Computed values

## Ni2CuAl (I4/mmm), -0.5% biaxial strain in the (001) plane
DFT-HSE06 results
mean atomic volume: 11 Å³ per atom

## CaCu4Bi2 (R-3m)
DFT (LDA) results
E_form: -0.1 eV atom⁻¹